Crystal; Space group; Theory; Remark; Result
AgInOS; P2₁/c; DFT-PBEsol; -; "mass per unit volume 5.898 g cm⁻³; mean NN distance 2.288 angstrom; cell length a 9.468 angstrom; cell parameter along the b axis 5.636 angstrom; c-axis lattice parameter 5.717 angstrom; angle β between the conventional lattice vectors a and c 91.53 °"
CdGeCl₆; R-3; DFT-PBEsol; without LO-TO splitting; highest-frequency Γ mode without LO–TO splitting 313 1/cm